At the r2SCAN+rVV10 level, (Zn, Sn) co-doped layered hexagonal AlN with 12.5% Zn and 12.5% Sn on the cation sites, layers held flat (fully relaxed, single Al36Zn6Sn6N48 SQS) shows an effective coordination number of Al of 4.3, a mean bond length of Al of 1.941 Å, an effective coordination number of Sn of 4.6, a mean bond length of Sn of 2.077 Å, an effective coordination number of Zn of 4.4 and a mean bond length of Zn of 2.073 Å.
According to r2SCAN+rVV10, monoclinic Al:ZrO2 (space group P21/c) with 12.5% Al on the cation sublattice, 3.12% compensating vacancies on the O sublattice and sequential dopant filling of adjacent cation layers perpendicular to the polar phase's c axis (relaxed lattice, Zr28Al4O62 simulation cell) (remark: the monoclinic phase is strongly distorted) has an effective coordination number of Al of 4.8, a mean bond length of Al of 1.868 Å, an effective coordination number of Zr of 6.4, a mean bond length of Zr of 2.125 Å, an effective coordination number of O of 3.1 and a mean bond length of O of 2.084 Å.
According to r2SCAN+rVV10, NaCl-type AlN with 4.17% In and 4.17% Gd substitution on the cation sublattice (fully relaxed, single Al44In2Gd2N48 SQS) has an effective coordination number of Al of 5.8, a mean bond length of Al of 2.038 Å, an effective coordination number of Gd of 6.0, a mean bond length of Gd of 2.253 Å, an effective coordination number of In of 6.0 and a mean bond length of In of 2.189 Å.
According to r2SCAN+rVV10, ZrO2:Al,Si (antipolar Pbca, Al = 6.25% of cations, Si = 3.12% of cations, compensating V_O = 1.56% of O sites) (fully relaxed, single Zr29Al2SiO63 SQS) has an effective coordination number of Al of 5.7, a mean bond length of Al of 1.965 Å, an effective coordination number of Zr of 6.7, a mean bond length of Zr of 2.140 Å, an effective coordination number of Si of 4.0 and a mean bond length of Si of 1.660 Å.
According to r2SCAN+rVV10, (Mg, Si) co-doped layered hexagonal AlN with 16.7% Mg and 16.7% Si on the cation sites, layers held flat (on a wurtzite-phase (0001) template at -3% epitaxial strain, single quasirandom Al32Mg8Si8N48 supercell) has an effective coordination number of Al of 3.3, a mean bond length of Al of 1.778 Å, an effective coordination number of Mg of 3.5, a mean bond length of Mg of 1.918 Å, an effective coordination number of Si of 3.3 and a mean bond length of Si of 1.673 Å.
According to r2SCAN+rVV10, rock salt AlN with Li on 8.33% of the cation sites and P on 8.33% of the cation sites (stress-free, one quasi-random Al40Li4P4N48 cell) has an effective coordination number of Al of 5.8, a mean bond length of Al of 2.008 Å, an effective coordination number of P of 5.6, a mean bond length of P of 1.847 Å, an effective coordination number of Li of 5.9 and a mean bond length of Li of 2.102 Å.
At the r2SCAN+rVV10 level, h-BN-like Al0.75Sc0.25N with 6.25% Si and 2.08% compensating vacancies on the cation sublattice, constrained to be planar (on a wurtzite-phase (0001) template at +1% epitaxial strain, single quasirandom Al32Sc12Si3N48 supercell) shows an effective coordination number of Al of 3.7, a mean bond length of Al of 1.874 Å, an effective coordination number of Sc of 4.5, a mean bond length of Sc of 2.052 Å, an effective coordination number of Si of 3.3 and a mean bond length of Si of 1.720 Å.
According to r2SCAN+rVV10, (Li, V) co-doped layered hexagonal AlN with 12.5% Li and 12.5% V on the cation sites, layers held flat (fully relaxed, single Al36Li6V6N48 SQS) has an effective coordination number of Al of 4.5, a mean bond length of Al of 1.931 Å, an effective coordination number of V of 4.3, a mean bond length of V of 1.876 Å, an effective coordination number of Li of 4.8 and a mean bond length of Li of 2.053 Å.
At the r2SCAN+rVV10 level, the antipolar Pbca phase of Hf0.5Zr0.5O2 with 3.12% cation-site Al and 1.56% anion-site H substitution (fully relaxed, single Zr16Hf15AlO63H SQS) shows an effective coordination number of Al of 5.7, a mean bond length of Al of 1.974 Å, an effective coordination number of Hf of 6.9, a mean bond length of Hf of 2.134 Å, an effective coordination number of Zr of 6.8 and a mean bond length of Zr of 2.142 Å.
According to r2SCAN+rVV10, B3-type AlN with Fe at 4.17% cation-site occupancy (fully relaxed, single Al46Fe2N48 SQS) has an effective coordination number of Al of 4.0, a mean bond length of Al of 1.890 Å, an effective coordination number of Fe of 4.0, a mean bond length of Fe of 1.956 Å, an effective coordination number of N of 4.0 and a mean bond length of N of 1.893 Å.